With optB88-vdW//rev-vdW-DF2, we obtain for the elementary step CH₃CH₂OH* → CH₃CHOH* + H* on Rh(111) precovered with 1.9 cyclopentadienyl groups per nm² (lateral cell area: 1.57 nm²) (remark: the same calculation in rev-vdW-DF2 missed its lab check on clean surfaces' barriers) an activation energy (Ea) relative to the adsorbed reactant state of 0.72 eV and an ETS − E(separately adsorbed products) of 0.75 eV.